Rh(hfac)(CO)2 adsorbed on Rh(211) precovered with 4.5 Si per nm², 1.78 nm² cell, hfac: hexafluoroacetylacetonate | rev-vdW-DF2 (remark: this method missed its lab check on clean surfaces) | adsorption energy, with more negative values meaning stronger binding: -3.40 eV
HCHO on Ru(0001) precovered with C7H11 (2,4-dimethylpentadienyl) at 1.3 per nm², 1.59 nm² cell, dmpd: 2,4-dimethylpentadienyl | rev-vdW-DF2 (remark: this method missed its lab check on clean surfaces) | adsorption energy, with more negative values meaning stronger binding: -1.49 eV